Calculated properties

Formula	Space group	System	Theory	E_vac − E_VBM [eV]
BN	P-6m2	sheet, 5 layers	LDA	6.06
Ge4H	-	sheet	revPBE+D3(BJ)	4.32